First-principles data

With r2SCAN+rVV10, we obtain for the SnS-type monolayer SnSiS2 with Si and S in the upper half and Sn and S in the lower half (lowest-energy structure from a 2×2 supercell search, polar-phase lattice, space group P1) (remark: not checked against measurements; the gap closes away from the polar form, so it's sensitive to the k-mesh; only roughly relaxed, and may have returned to the polar or another known form) a total-energy difference E − E(polar) of -169.00 meV per 4-atom cell. With DFT (LDA), we obtain for a one-monolayer-thick SnS nanosheet adopting the SnS structure type (at +4% strain along the armchair axis with the other axis held, in a form that is relaxed from a start with the two planes slid opposite ways, and the metals close together between the chalcogens, on the polar form's lattice) (remark: not checked against measurements) a total-energy difference E − E(polar) of 372.32 meV per 4-atom cell.